First-principles data

compound; symmetry; system; theory; result
monoclinic IrTb6Se5; No. 12; -; isotropic Eliashberg theory in r2SCAN; superconducting Tc within the isotropic approximation to Eliashberg theory 0.9 K
rhombohedral Tc3Sc2Si; No. 166; spin-orbit: if heavy; isotropic Eliashberg theory in r2SCAN; superconducting Tc within the isotropic approximation to Eliashberg theory 0.4 K
cubic Cu3S4; No. 227; spin-orbit: if heavy; isotropic Eliashberg theory in r2SCAN; superconducting Tc within the isotropic approximation to Eliashberg theory 6.0 K
cubic Bi4Ra3O12; No. 229; spin-orbit: if heavy; Eliashberg theory (on r2SCAN's linear response, with PBEsol's spin-orbit correction); "superconducting Tc within the isotropic approximation to Eliashberg theory 3.7 K; anisotropic Eliashberg Tc with the r2SCAN functional (incl. SOC correction, if any) 3.8 K; electron-phonon coupling constant 0.51; α²F-weighted log-average phonon energy from r2SCAN, including any correction for SOC 42.8 meV; electronic heat capacity coefficient calculated with r2SCAN, after any correction for spin-orbit interaction 5.51 mJ/(mol K²); clean-limit λL (r2SCAN, SOC-corrected where applicable) 78 nm"
rhombohedral Zr3Li2N4; No. 166; -; isotropic Eliashberg theory in PBEsol; superconducting Tc within the isotropic approximation to Eliashberg theory 11.8 K
trigonal Ge2Te3; No. 162; spin-orbit: if heavy; Eliashberg theory (on r2SCAN's linear response, with PBEsol's spin-orbit correction); "superconducting Tc within the isotropic approximation to Eliashberg theory 1.5 K; anisotropic Eliashberg Tc with the r2SCAN functional (incl. SOC correction, if any) 1.7 K; electron-phonon coupling constant 0.61; α²F-weighted log-average phonon energy from r2SCAN, including any correction for SOC 8.5 meV; electronic heat capacity coefficient calculated with r2SCAN, after any correction for spin-orbit interaction 9.88 mJ/(mol K²); clean-limit λL (r2SCAN, SOC-corrected where applicable) 107 nm"
Tm5Pb2Ge2; Cmce; -; isotropic Eliashberg theory in r2SCAN; superconducting Tc within the isotropic approximation to Eliashberg theory 0.0 K
tetragonal Ir2BaAs2; No. 139; spin-orbit: if heavy; Eliashberg theory (on r2SCAN's linear response, with PBEsol's spin-orbit correction); "superconducting Tc within the isotropic approximation to Eliashberg theory 2.9 K; anisotropic Eliashberg Tc with the r2SCAN functional (incl. SOC correction, if any) 3.1 K; electron-phonon coupling constant 0.69; α²F-weighted log-average phonon energy from r2SCAN, including any correction for SOC 10.9 meV; electronic heat capacity coefficient calculated with r2SCAN, after any correction for spin-orbit interaction 10.68 mJ/(mol K²); clean-limit λL (r2SCAN, SOC-corrected where applicable) 66 nm"